compound & system & functional & remark & result \\
\hline
methylated a-SiO$_2$ slab modeling SiOCH, bearing 2.8 Si-CH$_3$ groups and 1.4 OH groups per nm² & isopropoxodimethylaluminium adsorbed, 1.45 nm² cell & transition-state theory on ωB97M-V//r2SCAN+rVV10 & not checked against measurements; one patch of a glass that a learned potential made; the slab may have a lower form & Arrhenius activation energy of molecular desorption at 250 °C 1.42 eV; log10 of the rate coefficient for molecular desorption in s⁻¹ at 150 °C 5.1; log10 of the rate coefficient for molecular desorption in s⁻¹ at 250 °C 8.3; log10 of the rate coefficient for molecular desorption in s⁻¹ at 350 °C 10.5; log10 of the rate coefficient for molecular desorption in s⁻¹ at 450 °C 12.1 \\
amorphous Si3N4 with 4.3 NH2 and 4.3 NH per nm² & RuO4 adsorbed, 1.16 nm² cell & transition-state theory on rev-vdW-DF2//r2SCAN+rVV10 & not checked against measurements; an electron probably moves on adsorption; its electronic state is in doubt; one patch of a glass that a learned potential made; the slab has a lower form & Arrhenius activation energy of molecular desorption at 250 °C 0.59 eV; log10 of the rate coefficient for molecular desorption in s⁻¹ at 150 °C 10.8; log10 of the rate coefficient for molecular desorption in s⁻¹ at 250 °C 12.2; log10 of the rate coefficient for molecular desorption in s⁻¹ at 350 °C 13.1 \\
clean (0001) facet of Ru & NH3 adsorbed on a full inhibitor layer of (dimethylamino)trimethylsilane (bound by SiMe3(NMe2) → SiC5H14N* + ½ H2; 1.9 per nm²), 1.57 nm² cell & transition-state theory on optB88-vdW//r2SCAN+rVV10 & r2SCAN+rVV10 missed its lab check on layers' densities and losses & Arrhenius activation energy of molecular desorption at 250 °C 0.59 eV; log10 of the rate coefficient for molecular desorption in s⁻¹ at 150 °C 9.3; log10 of the rate coefficient for molecular desorption in s⁻¹ at 250 °C 10.7; log10 of the rate coefficient for molecular desorption in s⁻¹ at 350 °C 11.6; log10 of the rate coefficient for molecular desorption in s⁻¹ at 450 °C 12.2 \\